Calculated properties

formula & system & functional & remark & mean Cu-N bond length at the interface with the substrate, added-atom bonds only [Å] & mean Cu-Si bond length at the interface with the substrate, added-atom bonds only [Å] \\
\hline
fcc Cu(111) with a thin Si₃N₄ capping layer generated by melt-quench & 47 atoms/nm² layer, averaged over 2 samples, 89 Å² surface cell & r2SCAN & a learned potential made the layer & 2.06 & 2.56 \\